Calculated properties

## a-SiO2 with a surface OH coverage of 4.1 per nm², reaction OH* + Hhfac → hfac* + H2O (Hhfac = hexafluoroacetylacetone (enol)), 1.45 nm² surface unit cell, gas-phase pressure of 10 Pa
transition-state theory on optB88-vdW//r2SCAN+rVV10 results
remark: not checked against measurements; one patch of a glass that a learned potential made; the slab has a lower form
Arrhenius activation energy of desorption of the gaseous product (250 °C): 0.25 eV
log10 of the rate constant of desorption of the gaseous product in s⁻¹ (250 °C): 12.4

## amorphous Si3N4 with 4.3 NH2 and 4.3 NH per nm², reaction N-H* + HfI4 → N-HfI3* + HI, 1.16 nm² cell, gas at 10 Pa
transition-state theory on r2SCAN+rVV10 results
remark: not checked against measurements; its edge-sharing tetrahedra may be unusually reactive; one patch of a glass that a learned potential made; other bonds change too; the adsorbed by-product has given its proton to another atom; the slab has a lower form
Arrhenius activation energy of desorption of the gaseous product (250 °C): 0.84 eV
log10 of the prefactor of desorption of the gaseous product in s⁻¹ (250 °C): 15.8
log10 of the rate constant of desorption of the gaseous product in s⁻¹ (250 °C): 7.8

## a-HfO2 with a surface OH coverage of 6.7 per nm², reaction O-H* + Ru(EtCp)2 → O-Ru(EtCp)* + EtCpH (Ru(EtCp)2 = bis(ethylcyclopentadienyl)ruthenium), 1.19 nm² surface unit cell, gas-phase pressure of 10 Pa
transition-state theory on optB88-vdW//r2SCAN+rVV10 results
remark: not checked against measurements; one patch of a glass that a learned potential made
Arrhenius activation energy of desorption of the gaseous product (250 °C): 1.33 eV
log10 of the rate constant of desorption of the gaseous product in s⁻¹ (250 °C): 5.9

## amorphous Al2O3 with 7.2 OH per nm², reaction O-H* + Si(nPr)Cl3 → O-Si(nPr)Cl2* + HCl (Si(nPr)Cl3 = trichloro(propyl)silane), 1.11 nm² cell, gas at 10 Pa
transition-state theory on rev-vdW-DF2//r2SCAN+rVV10 results
remark: not checked against measurements; one patch of a glass that a learned potential made; other bonds change too; the slab has a lower form
Arrhenius activation energy of desorption of the gaseous product (250 °C): 0.38 eV
log10 of the rate constant of desorption of the gaseous product in s⁻¹ (250 °C): 11.6